Calculated properties

compound & system & theory & remark & net Rh growth per cycle at 200 °C [atoms/nm²] & net Rh growth per cycle at 300 °C [atoms/nm²] & net Rh growth per cycle at 400 °C [atoms/nm²] \\
\hline
Rh(acac)(cod)/O$_{3}$ thermal ALD process for Rh on Rh(111) & doses: 10 Pa for 2 s then 100 Pa for 10 s, with 5 s purges, acac: acetylacetonate, cod: 1,5-cyclooctadiene & a mean-field microkinetic model on rev-vdW-DF2 (worse than guessing on published processes) & this model missed its lab check; depends on steps whose barriers are unknown; the model has no sink for the precursor's carbon, so any that stays limits growth; self-limited growth & 2.0 & 1.8 & 1.9 \\